Calculations on tetragonal Al5RhRu4 (P4/mmm, tetragonal) with r2SCAN-L yield an electronic density of states near the Fermi level (within about 0.2 eV) of 0.668 states/eV per atom.